| compound | symmetry | system | method | result | experiment |
|---|---|---|---|---|---|
| W2S3Se | Cm | - | PBE+D3(BJ) | lattice constant a 12.43 Å; lattice constant b 3.189 Å; lattice constant c 11.03 Å; density 8.334 g/cm³; mean distance to the nearest neighbour 2.425 Å; β of the conventional cell 98.30 ° | - |
| Ni2Ge | P63/mmc | Si substituting for Ge, 1 in 12 | DFT (PBEsol) | lattice constant a 3.966 Å; lattice constant c 5.006 Å; mean distance from the doped site to its 11 nearest neighbours 2.470 Å; change in volume per atom -0.561 % | - |
| cadmium sulphide | P6_3/mmc | - | DFT (PBEsol) | lattice constant a 3.815 Å; lattice constant c 6.376 Å; density 5.971 g/cm³; mean distance to the nearest neighbour 2.719 Å; shortest distance between two atoms 2.719 Å | CdS (hexagonal, P63mc): density 4.8 g/cm³ |
| HfZrN2 | R-3m | Pb substituting for Zr, 1 in 7 | DFT (r2SCAN) | lattice constant a 3.238 Å; lattice constant c 16.11 Å; mean distance from the doped site to its 6 nearest neighbours 2.485 Å; change in volume per atom 3.326 % | - |
| Sb2Se3 | Pnma | As substituting for Se (2-fold site), 1 in 24 | PBE+D3(BJ) | lattice constant a 11.74 Å; lattice constant b 3.974 Å; lattice constant c 11.24 Å; mean distance from the doped site to its 2 nearest neighbours 2.721 Å; change in volume per atom -0.411 % | - |
| WZ gallium arsenide | - | Bi atom occupying an As lattice site (Bi_As), doped at 1 in 36, biaxially strained by -1.2% in the (0001) plane | DFT (PBE) | lattice constant a 4.001 Å; lattice constant c 6.726 Å; mean distance from the doped site to its 4 nearest neighbours 2.655 Å; change in volume per atom 0.451 % | - |
| MgAl2 | I41/amd | under +1.5% of biaxial strain in the (001) plane | DFT (PBEsol) | lattice constant a 5.476 Å; lattice constant c 7.503 Å | - |
| AlGa3Sb4 | P-43m | Ge atom occupying a Sb lattice site (Ge_Sb), Ge doping level: 12.5% | DFT (PBE) | lattice constant a 6.156 Å; mean distance from the doped site to its 4 nearest neighbours 2.512 Å; change in volume per atom -2.585 % | - |
| D0c Pt3Al | - | - | DFT (PBE) | lattice constant a 5.507 Å; lattice constant c 7.951 Å | - |
| WMoO6 | P4mm | - | DFT (LDA) | lattice constant a 5.273 Å; lattice constant c 3.907 Å | - |
| WMoN2 | P-6m2 | (0001) biaxial strain, ε∥ = +1% | DFT (PBE) | lattice constant a 2.901 Å; lattice constant c 5.732 Å | - |
| Sc2InAlO6 | R3 | Sn atom occupying an In lattice site (Sn_In), on 1 of 4 sublattice sites | DFT (PBE) | lattice constant a 5.300 Å; lattice constant c 14.21 Å; mean distance from the doped site to its 6 nearest neighbours 2.289 Å; change in volume per atom 0.877 % | - |
| CuZn2AlSe4 | I-42m | Cd atom occupying an Al lattice site (Cd_Al), on 1 of 4 sublattice sites | DFT (PBE) | lattice constant a 5.697 Å; lattice constant c 11.48 Å; mean distance from the doped site to its 4 nearest neighbours 2.626 Å; change in volume per atom 1.515 % | - |
| magnesium oxide | Pm-3n | Au atom occupying a Mg lattice site (Au_Mg), on 1 of 12 sublattice sites | DFT (PBE) | lattice constant a 5.673 Å; mean distance from the doped site to its 4 nearest neighbours 2.285 Å; change in volume per atom 2.420 % | - |
| RuCo | P2/m | - | DFT (PBE) | lattice constant a 4.432 Å; lattice constant b 2.609 Å; lattice constant c 6.359 Å; density 10.84 g/cm³; mean distance to the nearest neighbour 2.538 Å; β of the conventional cell 90.32 ° | - |
| InAlN2 | R-3m | Sn atom occupying an In lattice site (Sn_In), Sn doping level: 14.3% | DFT (r2SCAN) | lattice constant a 3.086 Å; lattice constant c 15.38 Å; mean distance from the doped site to its 6 nearest neighbours 2.306 Å; change in volume per atom 1.287 % | - |